compound & symmetry & case & method & remark & formation energy [eV] \\
\hline
C14 Be2W & - & neutral tungsten vacancy (VW), 36-atom cell, Be-rich & PET-OMAD-S (machine-learned potential) & - & 3.0 \\
WSn3S5Se3 & Cm, #8 & neutral selenium vacancy (VSe) (site 2 of 3), 24-atom cell, from the pure elements & DFT-r2SCAN & - & -0.4 \\
Ba2Au4ZnGe3 & P-4m2, #115 & neutral zinc-on-gold antisite defect (ZnAu) (site 2 of 3), 30-atom cell, from the pure elements & DFT-PBEsol & - & 0.2 \\
MgCdS2 & Pmc2_1, #26 & neutral cadmium-on-magnesium antisite defect (CdMg), 32-atom cell, from the pure elements & DFT (LDA) & doubtful: it includes the strain energy of another functional's geometry & 1.5 \\
SnSi4 & Cm, #8 & neutral silicon-on-tin antisite defect (SiSn), 30-atom cell, Sn-rich & DFT-PBEsol & - & -0.4 \\
BaPd2Cu3 & P6/mmm, #191 & neutral barium self-interstitial (Ba(i)), 36-atom cell, from the pure elements & DFT-r2SCAN & - & 2.2 \\
Ba3RuCu2O9 & P-3m1 & neutral Cu vacancy, 30-atom cell, from the pure elements & DFT-PBEsol & doubtful & 2.8 \\
HfZr3SeTe7 & Pm, #6 & neutral tellurium vacancy (VTe) (site 5 of 7), 24-atom cell, from the pure elements & DFT (LDA) & doubtful: it includes the strain energy of another functional's geometry & 3.1 \\
HfTi5AlC3 & R3m & neutral Ti interstitial, 40-atom cell, from the pure elements & r2SCAN+SOC & - & 4.1 \\
LaY2ScIn4 & R-3m, #166 & neutral scandium vacancy (VSc), 32-atom cell, from the pure elements & DFT-HSE06 & doubtful: it includes the strain energy of another functional's geometry & 1.2 \\
NaSr3Be3B3O9F4 & R3m, #160 & neutral boron vacancy (VB), 46-atom cell, from the pure elements & r2SCAN+D4 & doubtful: it includes the strain energy of another functional's geometry & 11.1 \\
SrLa2Bi9 & P4/mmm, #123 & neutral lanthanum self-interstitial (La(i)), 24-atom cell, from the pure elements & DFT (LDA) & doubtful: it includes the strain energy of another functional's geometry & -0.2 \\